| formula | space group | functional | formation enthalpy [eV per atom] |
|---|---|---|---|
| Na₂Al₂Si₂Te₂Se₅S | P1, triclinic | r²SCAN+rVV10 | -0.84 |